First-principles data

* NiPt3 (P4/mmm, No. 123), +1.6% [001] uniaxial strain, lateral dimensions fixed: PBEsol magnetization M 0.41 μB/atom
* Ga4Au4Se7Te (P3m1, No. 156): LDA electronic DOS in a window of about ±0.4 eV centered on the Fermi energy 0.503 states/eV per atom
* Bi3Ag4Ca4Sb (I4mm, No. 107): r2SCAN C33 75.71 GPa, C44 22.94 GPa, ν_VRH 0.293, longitudinal wave velocity of the polycrystalline aggregate 3.338 km s⁻¹, polycrystalline transverse sound velocity 1.805 km s⁻¹, ΘD (elastic) 201.0 K
* Ti2MnFe (Pm-3m): LDA (remark: doubtful) volume 12.1 Å³ per atom